Calculated properties

formula	symmetry	theory	result
AgAlSbS4	Imma	r2SCAN	interband ε2 (0.5 eV) 1.7; interband ε2 (0.75 eV) 0.44; interband ε2 (1 eV) 1.3; interband ε2 (1.25 eV) 2.0; interband ε2 (1.5 eV) 1.6; interband ε2 (2 eV) 1.5
MnRh4Al5	P4/mmm	r2SCAN	interband ε2 (0.5 eV) 44; interband ε2 (0.75 eV) 43; interband ε2 (1 eV) 31; interband ε2 (1.25 eV) 25; interband ε2 (1.5 eV) 21; interband ε2 (2 eV) 15
Sc4SnC2Bi	P-6m2	r2SCAN	interband ε2 (0.5 eV) 10; interband ε2 (0.75 eV) 31; interband ε2 (1 eV) 24; interband ε2 (1.25 eV) 23; interband ε2 (1.5 eV) 15; interband ε2 (2 eV) 18
TiNi15Si4	P4/mmm	r2SCAN	interband ε2 (0.5 eV) 30; interband ε2 (0.75 eV) 52; interband ε2 (1 eV) 53; interband ε2 (1.25 eV) 63; interband ε2 (1.5 eV) 57; interband ε2 (2 eV) 32
Sr3Ir2Ge4	C2/m	r2SCAN	interband ε2 (3 eV) 9.9; interband ε2 (5 eV) 5.5
RhRuO4	Cmmm	r2SCAN	interband ε2 (3 eV) 9.1; interband ε2 (5 eV) 5.6
Ba2Ag4InGe3	P-4m2	r2SCAN	interband ε2 (3 eV) 9.0; interband ε2 (5 eV) 6.3
La2Ni4PdSi3	P-4m2	r2SCAN	interband ε2 (0.5 eV) 71; interband ε2 (0.75 eV) 39; interband ε2 (1 eV) 22; interband ε2 (1.25 eV) 19; interband ε2 (1.5 eV) 19; interband ε2 (2 eV) 17
CaZn11Al	C2/m	r2SCAN	interband ε2 (0.5 eV) 99; interband ε2 (0.75 eV) 81; interband ε2 (1 eV) 68; interband ε2 (1.25 eV) 53; interband ε2 (1.5 eV) 48; interband ε2 (2 eV) 35
ScPt6Sb	P4/mmm	r2SCAN	interband ε2 (3 eV) 21; interband ε2 (5 eV) 9.0
Y2TaIr3	P63/mmc	r2SCAN	interband ε2 (0.5 eV) 76; interband ε2 (0.75 eV) 36; interband ε2 (1 eV) 21; interband ε2 (1.25 eV) 23; interband ε2 (1.5 eV) 21; interband ε2 (2 eV) 23
YPd8Cu4	I4/mmm	r2SCAN	interband ε2 (0.5 eV) 61; interband ε2 (0.75 eV) 55; interband ε2 (1 eV) 34; interband ε2 (1.25 eV) 28; interband ε2 (1.5 eV) 25; interband ε2 (2 eV) 20